## La2Au3Si3 [Pmmn]
DFT (r2SCAN) results
lightness (L*): 75
colour parameter a*: 0.00
b* (CIELAB color): 4
C*ab: 4

## Ti4InAlC2 [P-6m2]
DFT (r2SCAN) results
lightness (L*): 75
colour parameter a*: -1
b* (CIELAB color): 2
C*ab: 3